Formula; Symmetry; Case; Functional; Remark; Result; experimental value
CdInAsS; R3m, rhombohedral; -; r2SCAN+SOC; -; mean electron mass 0.05 electron masses; -
LaNiRuGe2; I-4m2, tetragonal; neutral La antisite on the Ru site, 25-atom cell; r2SCAN+rVV10; -; density of states within about 0.4 eV of the Fermi level 0.499 states/eV per atom; -
Zr6Zn5In(001); Immm, orthorhombic; 6.5 Å film; r2SCAN+SOC; -; density of states within about 0.2 eV of the Fermi level 0.954 states/eV per atom; -
ZrNi8Zn3; P3m1, trigonal; neutral Zn-site vacancy (next to 12 Ni and 4 Zn), 36-atom cell, from the pure elements; SevenNet-0 (machine-learned potential); -; defect formation energy 1.8 eV; -
BaAg2Bi2(100); P4/nmm, tetragonal; 9.9 Å film; PBEsol; -; density of states within about 0.2 eV of the Fermi level 0.470 states/eV per atom; -
cesium aluminum chloride (CsAlCl4); Pnma, orthorhombic; (100) surface, 11.6 Å film; LDA; -; ionization potential 7.2 eV; -
NbPdGa(110); I4mm, tetragonal; 12.3 Å film; PBEsol; -; calculated band gap 0.0 eV; -
Sc2Cu2Zn3; C2/m; Ga substituting for Zn (12-fold site), 1 in 12; PBEsol; -; substitution energy -0.4 eV; -
HfS3; P21/m; Mg substituting for Hf, 25% Mg; HSE06+D3; doubtful: the cells may be in different spin or electronic states, so their differences needn't come from the stated change; "calculated widest gap near the Fermi level 2.226 eV; calculated gap between filled and empty levels 2.226 eV"; undoped HfS3 (ZrSe3 type, P21/m): optical gap = 1.95 eV (diffuse reflectance spectroscopy)
Ba3Sr2Ca; Cmmm, orthorhombic; neutral O interstitial, 24-atom cell, from the pure elements; MACE-MPA-0 (machine-learned potential); -; defect formation energy -5.1 eV; -
Rb2NbF6; P-3m1; Cl substituting for F, 1 in 18; r2SCAN; -; substitution energy 2.3 eV; -
Ni3C; P6322; neutral C-on-Ni antisite, 24-atom cell; vdW-DF3-opt1; -; density of states within about 0.4 eV of the Fermi level 0.679 states/eV per atom; -
NbW3S7Se; Cm, monoclinic; substitutional As on the S site (site 4 of 7), 1 in 14; rVV10; -; substitution energy 2.2 eV; -
TiCo(001); Cmcm, orthorhombic; 4.0 Å film; MEAM (force field); -; surface energy 2.3 J/m²; -
ZrPd6Sb; P4/mmm, tetragonal; -; r2SCAN; -; volume 16 Å³ per atom; -
Nb3Pd2(101); I4/mmm, tetragonal; 11.0 Å film; r2SCAN; -; calculated band gap 0.0 eV; -
Y5PtZn4; P4/mmm; (110) surface, 10.0 Å film; r2SCAN+SOC; -; density of states within about 0.2 eV of the Fermi level 0.845 states/eV per atom; -
MgZn2-type TiZn2(10-10); -; 4.3 Å film; HSE06; -; calculated band gap 0.0 eV; -
YFeC; P4_2/mmc, tetragonal; substitutional Sr on the Y site, 1 in 8; PBEsol; -; "density of states within about 0.4 eV of the Fermi level 0.797 states/eV per atom; spin polarisation near the Fermi level -36.11 %; largest spin moment on one atom 1.234 μB"; -
Co5Al6; C2/m, monoclinic; substitutional Ga on the Al site (12-fold site), 1 in 18; rev-vdW-DF2; -; density of states within about 0.4 eV of the Fermi level 0.458 states/eV per atom; -
CaPdO3; P6_322, hexagonal; -; SevenNet-0 (machine-learned potential); -; volume 14 Å³ per atom; -
ordered Sn0.5Ge0.5; Cm, monoclinic; -; BEEF-vdW; -; density of states within about 0.4 eV of the Fermi level 0.098 states/eV per atom; -
Mn2FePd3Ni6; Amm2; neutral Mn vacancy (next to 7 Ni and 5 Pd), 24-atom cell, from the pure elements; r2SCAN; -; defect formation energy 2.5 eV; -
tungsten trisulphide (WS3); Pm-3m, cubic; -; vdW-DF-C09; -; bulk modulus 105 GPa; -